Calculated properties

formula	method	remark	bond dissociation energy at 0 K [eV]
reaction TaCl<sub>4</sub>Br(g) → TaCl<sub>3</sub>Br(g) + Cl(g)	CCSD(T)//ωB97X-D3(BJ)	not checked against measurements	3.58